First-principles data

Ru single atom + V_S(top) in free-standing 1T-TiS2 monolayer (at the top of the penetration barrier) was studied in r²SCAN+rVV10, where its distortion energy of the sheet equals 2.39 eV.
Within r²SCAN+rVV10, one Al atom on free-standing 1L 1H-MoS2 with a 21.8°-misoriented 5-7 tilt boundary with Mo-Mo bonds (at the top of the penetration barrier) (remark: the top is a crossing of two electronic states) is found to have a distortion energy of the sheet of 0.30 eV.
one Mg atom on free-standing monolayer GaS with one S vacancy in the upper face (at the transition state for passing through) was studied in r²SCAN+rVV10, where its distortion energy of the sheet equals 4.19 eV.